Simulation summary

TiMo3S6Te2 in P3m1 (+1.6% biaxial strain in (0001), no Poisson relaxation) was studied in vdW-DF2, where its near-Fermi-level density of states (DOS, window half-width ≈ 0.4 eV) equals 0.260 states/eV per atom.
Pt7Ge3Si in P-6m2 was studied in r2SCAN meta-GGA (remark: doubtful: it relaxed to a cell whose proportions differ from the given one's by over 8%), where its near-Fermi-level density of states (DOS, window half-width ≈ 0.4 eV) equals 0.326 states/eV per atom.
Sc4BiSe3 in Pmmm was studied in HSEsol, where its near-Fermi-level density of states (DOS, window half-width ≈ 0.4 eV) equals 0.460 states/eV per atom.
Within OFR2, GaMnIr2 in P4/mmm (FM configuration) is found to have a near-Fermi-level density of states (DOS, window half-width ≈ 0.4 eV) of 0.398 states/eV per atom and a largest local magnetic moment (spin contribution) of 3.481 μ_B.
Al6N2P3Sb in Pm was studied in DFT-LDA, where its near-Fermi-level density of states (DOS, window half-width ≈ 0.4 eV) equals 0.091 states/eV per atom.
Within DFT-LDA, ZrMo3S2Te6 in P3m1 (with the lattice vectors of TiMo3S2Te6) is found to have a near-Fermi-level density of states (DOS, window half-width ≈ 0.4 eV) of 0.402 states/eV per atom.
Within HSE06 hybrid DFT, ZrCoGe in Pnma (uniaxial [010] strain of -2%) is found to have a near-Fermi-level density of states (DOS, window half-width ≈ 0.4 eV) of 0.453 states/eV per atom, a total energy per atom referenced to zero strain of 4.264 meV per atom and a σ (uniaxial, tension positive) of -4.369 GPa.
Within optB88-vdW, Ca3Au2Zn2Sb4 in P-3m1 is found to have a near-Fermi-level density of states (DOS, window half-width ≈ 0.4 eV) of 0.121 states/eV per atom.
Pt4Te3Se5 in Pm was studied in DFT (PBEsol), where its near-Fermi-level density of states (DOS, window half-width ≈ 0.4 eV) equals 0.384 states/eV per atom.
Si2CGe in Cmm2 (+3% uniaxial strain along [001]) was studied in rSCAN, where its near-Fermi-level density of states (DOS, window half-width ≈ 0.4 eV) equals 0.048 states/eV per atom.
Ti2Ta2Ru2Co3Ni3 in P1 was studied in HSE12s, where its near-Fermi-level density of states (DOS, window half-width ≈ 0.4 eV) equals 0.760 states/eV per atom.
Ti12Cu3Ni in I4/mmm (+1% uniaxial strain along [110]) was studied in r2SCAN meta-GGA, where its near-Fermi-level density of states (DOS, window half-width ≈ 0.4 eV) equals 1.032 states/eV per atom, its total energy per atom referenced to zero strain equals 0.548 meV per atom and its σ (uniaxial, tension positive) equals 1.035 GPa.
TaV2Nb2Si10 in I4/mmm (at 5 GPa) was studied in DFT-LDA, where its near-Fermi-level density of states (DOS, window half-width ≈ 0.4 eV) equals 0.376 states/eV per atom.
Within DFT (PBEsol), Sr2Au10AlGa in P-4m2 (uniaxial [001] strain of -2%) is found to have a near-Fermi-level density of states (DOS, window half-width ≈ 0.4 eV) of 0.343 states/eV per atom and a σ (uniaxial, tension positive) of -3.288 GPa.
Within DFT-LDA, Hg3Bi3Te5Se in Cm is found to have a near-Fermi-level density of states (DOS, window half-width ≈ 0.4 eV) of 0.344 states/eV per atom.
Within DFT-LDA, TaFeTe2 in P3m1 (120° spin spiral) is found to have a near-Fermi-level density of states (DOS, window half-width ≈ 0.4 eV) of 0.816 states/eV per atom and a largest local magnetic moment (spin contribution) of 0.589 μ_B.
Within r2SCAN meta-GGA, Cu4Al in P213 (biaxial ε_∥ = +1%, (110) plane) (remark: doubtful) is found to have a near-Fermi-level density of states (DOS, window half-width ≈ 0.4 eV) of 0.288 states/eV per atom.
Within DFT (PBEsol), Cu12Zn3Sn in P4/mmm (with the lattice vectors of Ag12Zn3Sn) is found to have a near-Fermi-level density of states (DOS, window half-width ≈ 0.4 eV) of 0.365 states/eV per atom.
Within optPBE-vdW, FeRuGa in Cm (remark: not the ground state) is found to have a near-Fermi-level density of states (DOS, window half-width ≈ 0.4 eV) of 0.881 states/eV per atom, a near-E_F spin polarization of 1.65 % and a largest local magnetic moment (spin contribution) of 2.242 μ_B.
CaMgAg3AuIn2 in R3m (R3m-ordered, unlike-pair fraction 50%) was studied in DFT-LDA, where its near-Fermi-level density of states (DOS, window half-width ≈ 0.4 eV) equals 0.320 states/eV per atom.
Sc3CoAg2 in Cmmm (+2.4% biaxial strain in the (001) plane) was studied in MVS, where its near-Fermi-level density of states (DOS, window half-width ≈ 0.4 eV) equals 0.742 states/eV per atom.
In5AsAlP7 in R3m (-3% biaxial strain in (0001), no Poisson relaxation) was studied in DFT (PBEsol), where its near-Fermi-level density of states (DOS, window half-width ≈ 0.4 eV) equals 0.160 states/eV per atom, its total energy per atom referenced to zero strain equals 25.21 meV per atom and its average in-plane stress (σ_xx + σ_yy)/2 (tensile > 0) equals -5.875 GPa.
MnCo2Al in P42/mmc was studied in DFT (PBEsol) (remark: doubtful: the average over energy may be far from the value at the Fermi level itself, and can even change the other way), where its near-Fermi-level density of states (DOS, window half-width ≈ 0.4 eV) equals 0.642 states/eV per atom.
Within DFT (PBEsol), Ti2FeCo9 in P4/mmm is found to have a near-Fermi-level density of states (DOS, window half-width ≈ 0.4 eV) of 1.292 states/eV per atom, a near-E_F spin polarization of -30.69 %, a G_H of 101.2 GPa, a VRH Young's modulus of 236.6 GPa, a C11 of 201.0 GPa and a C12 of 71.15 GPa.
Within SG4, Ta3NbMo2 in I4/mmm (biaxial ε_∥ = -0.5%, (001) plane) is found to have a near-Fermi-level density of states (DOS, window half-width ≈ 0.4 eV) of 0.973 states/eV per atom, a total energy per atom referenced to zero strain of 1.018 meV per atom and an average in-plane stress (σ_xx + σ_yy)/2 (tensile > 0) of -1.688 GPa.
Ca7Bi3O2 in I4/mmm (+2.4% biaxial strain in the (001) plane, other dimensions held) was studied in r2SCAN meta-GGA, where its near-Fermi-level density of states (DOS, window half-width ≈ 0.4 eV) equals 0.421 states/eV per atom, its total energy per atom referenced to zero strain equals 10.47 meV per atom and its average in-plane stress (σ_xx + σ_yy)/2 (tensile > 0) equals 2.580 GPa.
Within HSE06 hybrid DFT, Cr2MoVN4 in P3m1 (P3m1-ordered, unlike-pair fraction 9%) is found to have a near-Fermi-level density of states (DOS, window half-width ≈ 0.4 eV) of 0.370 states/eV per atom.
Within MS-B86bl, Sr2Ca2Si3GeN4 in Pm is found to have a near-Fermi-level density of states (DOS, window half-width ≈ 0.4 eV) of 0.185 states/eV per atom.
Mo2Pd2GeSi in Pmc21 was studied in HSE06 hybrid DFT, where its near-Fermi-level density of states (DOS, window half-width ≈ 0.4 eV) equals 0.466 states/eV per atom.
Within DFT-LDA, Ta2VSnSe8 in P3m1 (uniaxial [11-20] strain of -3%) is found to have a near-Fermi-level density of states (DOS, window half-width ≈ 0.4 eV) of 0.532 states/eV per atom, a near-E_F spin polarization of 19.33 % and a largest local magnetic moment (spin contribution) of 1.013 μ_B.
Hf2NbFe4Ge4 in Immm (spin-polarized, FM) was studied in DFT-LDA, where its near-Fermi-level density of states (DOS, window half-width ≈ 0.4 eV) equals 0.932 states/eV per atom, its near-E_F spin polarization equals -26.94 % and its largest local magnetic moment (spin contribution) equals 1.266 μ_B.
Within r²SCAN-L, MgPt2Si2 in Cmcm (with the lattice vectors of MgNi2Si2) is found to have a near-Fermi-level density of states (DOS, window half-width ≈ 0.4 eV) of 0.265 states/eV per atom.